Simulation summary

Q: What does DFT-HSE06 give for a Cl substitutional on O neighboring an O self-interstitial (Cl$_{O}$–O$_{i}$) in monoclinic zirconium(IV) oxide (#14) (remark: Cl_O–O_i(+3) has rearranged away from the named sites)?
A: The binding energy E$_b$ (energy cost of separating the pair) for (Cl$_{O}$-O$_{i}$)$^{3+}$ from Cl$_{O}^{+}$ + O$_{i}^{2+}$ is 0.46 eV.

Task: estimate the DFT-HSE06 result for a S substitutional on O neighboring a Si substitutional on Hf (SO–SiHf) in m-hafnium(IV) oxide (remark: a level of S_O–Si_Hf may be missing).
Answer: binding energy E$_b$ (energy cost of separating the pair) for Fermi energy at mid-gap 2.07 eV and binding energy E$_b$ (energy cost of separating the pair) for neutral defects 2.07 eV

Q: What does DFT-r2SCAN give for an Al substitutional on Ga neighboring an Al substitutional on Ga (AlGa–AlGa) in β-gallium sesquioxide (#12)?
A: The binding energy E$_b$ (energy cost of separating the pair) for (Al$_{Ga}$-Al$_{Ga}$)$^{0}$ from Al$_{Ga}^{0}$ + Al$_{Ga}^{0}$ is 0.00 eV.

Q: What does DFT-HSE06 give for C on Ga's site next to Fe on Ga's site in wurtzite GaN (P63mc)?
A: The binding energy E$_b$ (energy cost of separating the pair) for (C$_{Ga}$-Fe$_{Ga}$)$^{2+}$ from C$_{Ga}^{2+}$ + Fe$_{Ga}^{0}$ is 0.24 eV, the binding energy E$_b$ (energy cost of separating the pair) for (C$_{Ga}$-Fe$_{Ga}$)$^{+}$ from C$_{Ga}^{+}$ + Fe$_{Ga}^{0}$ is 0.09 eV and the binding energy E$_b$ (energy cost of separating the pair) for (C$_{Ga}$-Fe$_{Ga}$)$^{0}$ from C$_{Ga}^{+}$ + Fe$_{Ga}^{-}$ is 0.81 eV.

Task: estimate the DFT-r2SCAN result for a Ga substitutional on Si neighboring a Si monovacancy (GaSi–VSi) in 4H-carborundum (remark: Ga_Si–v_Si(-4) may not be converged; Ga_Si–v_Si can rearrange into a lower defect; v_Si can rearrange into a lower defect).
Answer: binding energy E$_b$ (energy cost of separating the pair) for (Ga$_{Si}$-V$_{Si}$)$^{4-}$ from Ga$_{Si}^{-}$ + V$_{Si}^{3-}$ -1.17 eV

Q: What does DFT-r2SCAN give for H at an interstitial site neighboring H at an interstitial site (H$_{i}$–H$_{i}$) in α-quartz silicon(IV) oxide (#154) (remark: H_i–H_i(+2) is lower with its parts further apart)?
A: The binding energy E$_b$ (energy cost of separating the pair) for (H$_{i}$-H$_{i}$)$^{2+}$ from H$_{i}^{+}$ + H$_{i}^{+}$ is -1.15 eV.

Task: estimate the PBE0 result for C on Al's site next to Ti on Al's site in alpha-Al2O3 (R-3c) (remark: C_Al–Ti_Al(0) has rearranged away from the named sites).
Answer: binding energy E$_b$ (energy cost of separating the pair) for (C$_{Al}$-Ti$_{Al}$)$^{0}$ from C$_{Al}^{0}$ + Ti$_{Al}^{0}$ 1.30 eV